Computed values

compound	symmetry	system	theory	energy relative to the unstrained cell [meV/atom]	mean in-plane stress, positive in tension [GPa]
LaLuV$_{2}$O$_{8}$	#119	+0.5% equibiaxial strain in (001)	PBEsol	0.474	1.089